Simulation summary

H-terminated Si<sub>0.5</sub>Ge<sub>0.5</sub>(100)-(2×1) with one H per dimer atom, reaction Si-H* + MoO2Cl2 → Si-MoO2Cl* + HCl (ligand exchange on a hydrogen-ended surface), 1.22 nm² simulation cell; transition-state theory on r2SCAN+rVV10 (remark: not checked against measurements; one random arrangement of the alloy); decadic logarithm of the rate per available site in 1/s, from the gas phase over the barrier, at 1 Torr and 100 °C -9.8; decadic logarithm of the rate per available site in 1/s, from the gas phase over the barrier, at 1 Torr and 200 °C -7.5; decadic logarithm of the rate per available site in 1/s, from the gas phase over the barrier, at 1 Torr and 300 °C -5.9; decadic logarithm of the rate per available site in 1/s, from the gas phase over the barrier, at 1 Torr and 400 °C -4.8; log10 k<sub>ads</sub>→TS (k in s⁻¹) at 100 °C -3.4; log10 k<sub>ads</sub>→TS (k in s⁻¹) at 200 °C 0.0
porous organosilicate glass (SiCOH) with two methyl groups to three Si (modelled as Si27C18O45H54), reaction Si-CH3 + NH3 → Si-NH2 + CH4 of one molecule with one Si-CH3 bond, at one 1.84 Å bond picked for a low transition state, with the attacked Si bonded to 3 O and 1 C, and the leaving C to 3 H and 1 Si at angles of 109°, 112° and 112° to the bond, at the transition state; r2SCAN+rVV10 (remark: the glass is a bond-switching model); Bader charge on Si at the site of attack 3.18 e; Bader effective charge of the departing C atom -0.48 e; Bader charge on the N atom of the molecule -1.52 e; q<sub>Bader</sub>(transferred H) 0.47 e
m-hafnia, fluorine–magnesium complex (F<sub>O</sub>–Mg<sub>Hf</sub>), charge -1, on the O site with 3 Hf at 2.04 to 2.14 Å, atom: Mg with 6 O at 2.01 to 2.48 Å and 1 F at 2.19 Å, part of the defect; HSE06 ΔSCF on r2SCAN geometries (remark: such values missed their lab check, which had only other elements; the frozen core may make Mg's shifts 10 to 20% too large); Mg 2p core-level binding energy shift relative to substitutional Mg on the Hf site in charge state -2 0.50 eV
free pair of neutral chromium and tungsten atoms, lowest-lying state found, classical elastic scattering, repulsive part of the interaction, vs. relative kinetic energy; scalar-relativistic r2SCAN (remark: not checked against measurements); transport cross section at 100 eV 3.80 Å²; transport cross section at 300 eV 2.55 Å²; transport cross section at 1000 eV 1.51 Å²; transport cross section at 3000 eV 0.826 Å²
dissociative attachment process e + HNSi → H⁻ + SiN in the gas phase, parent molecule: iminosilylene; r2SCAN-D4//ωB97X-D3(BJ) (remark: not checked against measurements); thermodynamic threshold (T = 0 K) 4.53 eV
α-germanium telluride in R3m, substitutional chlorine on the tellurium site (Cl<sub>Te</sub>); DD-RSH-CAM + a hydrogenic model with r2SCAN's band mass (remark: spin-orbit coupling matters here, and is left out; this method missed its lab check); charge-state transition level (+/0) referenced to the VBM 0.55 eV; charge-state transition level (+/0) under the CBM 0.00 eV
fully OH-covered Si-face 4H-SiC(0001) surface (one OH on each surface Si), band of the Si-C stretch of CH3 bonded to Si (mixed with the rock of CH3 bonded to Si; 2 modes per cell) at the reacting site after the step O-H* + SiMe3(NMe2) → O-SiMe3* + HNMe2, slab model with a cell area of 1.0 nm²; r2SCAN+rVV10 (remark: an idealized termination; the product may have lower forms); average length of the stretching bonds 1.865 Å; axial component of the bond's Cartesian interatomic force constant 14.9 eV/Å²; contribution of the assigned motion to the band 46 %
dried a-SiO<sub>2</sub> slab with a free OH coverage of 1.4 nm⁻² and strained Si exposed at the surface, surface O atom (bonded to Si, and to Ta of the adsorbate; 0.9 Å below the adsorbate-free surface's top heavy atom) beside intact adsorbed TaCl5, coverage = 0.69/nm2; HSE06 ΔSCF on r2SCAN+rVV10 geometries (remark: its lab check passed, but had no case like this; one small patch, and a learned potential made the glass; the surface is metastable, as it has a lower form; at best metastable, as a reacted form is lower; a bond of the surface opens); O 1s BE (vs. E<sub>vac</sub> of the adsorbate-free surface, one-point calibration to experiment) 535.98 eV; O 1s relative binding energy (substrate line set to zero) -2.18 eV